Computed values

r²SCAN+rVV10//rev-vdW-DF2 gives the surface reaction AlHF_ads → AlF_ads + H_ads on RuAl(110), Al/Ru termination (remark: the same calculation in rev-vdW-DF2 missed its lab check; the slab's lower magnetic state isn't used; the top lies below the separated reactants or products) a barrier height from the adsorbed reactant to the transition state of 0.04 eV. RPBE//r²SCAN+rVV10 gives the etch step *RuCl + *Cl → RuCl2(g) (the Ru is an adatom, and takes Cl from the terrace) on Ru(10-10) with 1.1 Cl per nm² on its terrace (0.92 nm² cell) (remark: not checked against measurements; its electronic state is in doubt; r2SCAN+rVV10's magnetism here may be an artefact) a ΔE to the adsorbed final state, prior to desorption of 0.36 eV and a reaction energy with the product kept adsorbed in its lowest-energy geometry found of 0.06 eV.